Calculated properties

Compound & System & Method & Remark & Result \\
\hline
non-crystalline In–Ga–Zn oxide with [In]:[Ga]:[Zn] = 5:1:6 & O atom (bonded to 1 In, 1 Ga and 2 Zn; 3.66 Å from the defect) at interstitial H (charge -1; as H on metal; nearest metals Zn at 1.7 Å, In at 1.9 Å, Zn at 2.2 Å, Zn at 3.3 Å and Zn at 3.3 Å) & r²SCAN & such values missed their lab check; a learned potential made the glass; usually not the lowest form at this charge & oxygen-17 quadrupolar coupling C_Q -3.45 MHz; EFG tensor asymmetry 0.52 \\
amorphous GaZnO_x (Ga/Zn = 1/5) & O atom (bonded to 1 Ga and 2 Zn; 3.50 Å from the defect) at an O vacancy (charge +2; the missing O was bonded to 2 Ga and 1 Zn; nearest metals Ga at 2.1 Å, Zn at 2.6 Å, Zn at 3.0 Å, Ga at 3.3 Å and Zn at 3.4 Å) & LAK on r2SCAN geometries & such values missed their lab check; a learned potential made the glass & oxygen-17 quadrupolar coupling C_Q 5.03 MHz \\